DFT results

hexagonal VReIr6 in P-6m2 by PET-OMat-S (machine-learned potential) → E_form -0.36 eV per atom
Ni4GeSi3 in Pm by RPBE (remark: doubtful: it includes the strain energy of another functional's geometry) → E_form -0.38 eV per atom
monoclinic In3Ga2AlP6 in Cm by PET-MAD-S 1.6+D3(BJ) (machine-learned potential) → E_form -0.44 eV per atom
cubic BaSrZrSnO6 in F-43m by r2SCAN → E_form -3.04 eV per atom
monoclinic Ti2ZrNbSi4 in Pm by PBE → E_form -0.76 eV per atom
monoclinic Sn2Cd2SSe3 in Pm by rev-vdW-DF2 → E_form -0.49 eV per atom
BaPt2Se3 in P41212 by SevenNet-l3i5 (machine-learned potential) → E_form -0.90 eV per atom
In4Se3S in P3m1 by PBE+rVV10L (remark: doubtful: it includes the strain energy of another functional's geometry) → E_form -0.49 eV per atom